DFT results

Within HSE06, neutral Sc_Y in YScTe in P4/nmm (pure-element reservoirs, 24-atom supercell) (remark: doubtful: it includes the strain energy of another functional's geometry) is found to have a formation energy of 0.60 eV.
a (100)-oriented MgPt5Ag2 surface in I4/mmm (d_slab = 9.8 Å) was studied in HSE06, where its electron work function equals 4.86 eV.
Lu_Ba in Na3Ba3SbBi2 in P31m (site fraction 1/9) was studied in r2SCAN (remark: doubtful: the moment doesn't fit the electron count, so bands are partly filled on this k-mesh), where its calculated widest band gap in the vicinity of the Fermi level equals 0.843 eV and its calculated occupied-unoccupied gap equals 0.000 eV.
Within HSE06+D3, a two-dimensional (2D) nanosheet of SnZnS2 in Cm (3 monolayers) is found to have an average nearest-neighbour interatomic distance of 2.403 Å, a vertical height h between the lowest and highest atoms of 12.47 Å and a mean interlayer spacing ⟨d⟩ of 4.761 Å.
a (010)-oriented LaCu2F6 surface in C2/m (d_slab = 4.1 Å) was studied in PBEsol, where its average DOS within approximately ±0.2 eV of the Fermi level equals 0.610 states/eV per atom, its spin polarization P close to the Fermi level equals -100 % and its maximum spin magnetic moment on a single atom equals 0.405 μ_B.
Ti3CN2 in P4/nmm was studied in r2SCAN, where its average DOS within approximately ±0.4 eV of the Fermi level equals 0.338 states/eV per atom.
InHf5N4 in C2/m was studied in PET-MAD-S 1.6 (machine-learned potential), where its atomic volume equals 14.3 Å3/atom.
Within HSE06, neutral V_Se (site 5 of 8) in ordered Sn0.125Ge0.875Se in Pm (supercell size: 32 atoms) is found to have a calculated widest band gap in the vicinity of the Fermi level of 0.780 eV and a calculated occupied-unoccupied gap of 0.780 eV.
Si substituting for Sn in L12 Pd3Sn in Pm-3m (1 in 8) was studied in PET-OMat-S+D3(BJ) (machine-learned potential), where its substitution energy E_sub equals 0.64 eV.
Within r²SCAN+SOC, Hf5Si3 in P63/mcm is found to have an average DOS within approximately ±0.4 eV of the Fermi level of 0.465 states/eV per atom.
Within PBEsol, V4AlB5 in Amm2 is found to have an atomic volume of 9.4 Å3/atom.
Within mBEEF, a (100) slab of Y8Ag2Ga (roughly 8 angstroms thick, using the ordered phase's crystallographic axes, outermost silver atoms replaced by lithium) is found to have an electron work function of 2.95 eV.
Ti_Zr in ordered Hf0.5Zr0.5As0.5P0.5 in P63mc (site fraction 1/8) was studied in HSE06, where its substitution energy E_sub equals 0.80 eV.
Rb2Sr4Bi2O9F in Cm (two solute atoms far from each other) was studied in HSE06 (remark: doubtful), where its calculated widest band gap in the vicinity of the Fermi level equals 1.445 eV.
Within PBEsol, Au_W in Ba2WO5 in Pnma (site fraction 1/4) is found to have a substitution energy E_sub of 10.88 eV.
ordered MgMo0.75W0.25N2 in Imm2 was studied in evGW0@PBEsol, where its calculated band-gap energy equals 1.33 eV.